Calculated properties

Calculations on CrTi2V2S6 (R-3) with DFT (r2SCAN) yield a crystallographic density D_x of 3.98 g/cm3, an energy above the convex hull of competing phases of 42 meV per atom, an energy of cohesion of 4.99 eV per atom and a DOS(E_F) of 0.36 per eV per atom.